Simulation summary

Cl–Si(100)(2×1) with one Si–Cl bond per dimer atom, Al atom (in C6H18AlN3; bonded to 3 N, and to Cl of the surface) of reacted Al(NMe2)3 (turned into C6H18AlClN3 (with Cl from the slab, on Si)), surface coverage 0.85 nm⁻² by r2SCAN+rVV10 (remark: other products may be lower) -> Al-N bond length (min) 1.79 Å, d_max(Al–N) 2.07 Å, interatomic distance of the Al-Cl bond (adsorbate to substrate) 2.16 Å, vertical position with respect to the top non-H surface atom prior to adsorption 1.7 Å